Compound & Symmetry & System & Functional & Remark & Highest Γ-point phonon frequency [cm⁻¹] \\
\hline
AsCl3 & R-3 & at 1.5 GPa & rev-vdW-DF2 & without LO-TO splitting & 357 \\